Calculated properties

formula	space group	system	functional	remark	result
MoCu	P4/mmm	-	MS1	-	atomic volume 13.5 Å³/atom
TiNiAl2	-	(001) film, about 12 Å thick (on the ordered crystal's own axes)	optB86b-vdW	-	vacuum work function 4.18 eV
ordered Sn₂HgSeS₀.₅Te₁.₅	Pm, No. 6	-	PET-MAD-S 1.6 (machine-learned potential)	-	transverse wave speed cT in a polycrystalline solid 1.420 km s⁻¹; ΘD (elastic) 151.3 K
intermetallic Ti₄MnIr	P4/mmm, No. 123	-	GGA-PBEsol	-	formation energy -0.43 eV atom⁻¹
intermetallic Ti₅In₆	Immm, No. 71	neutral V_Ti (site 3 of 3), 33-atom cell	r²SCAN	-	density of states within about 0.4 eV of the Fermi energy 0.797 states/eV per atom
Ti4WCo3	P4/mmm	Zr substituting for Ti (next to 4 Co, 6 Ti and 4 W), 1 in 16	r²SCAN	-	cell length a 3.048 Å; c-axis length 11.94 Å; avg. dopant–NN distance (14 neighbors) 2.878 Å; atomic volume change ΔΩ/Ω0 1.386 %
(001)-oriented intermetallic PtPd₈Sn₂ surface	Immm, No. 71	17.8 Å film	HISS	-	vacuum work function 4.86 eV
Sc₃SiSe	P2₁/m, No. 11	-	mBEEF	doubtful: it includes the strain energy of another functional's geometry	formation energy -0.99 eV atom⁻¹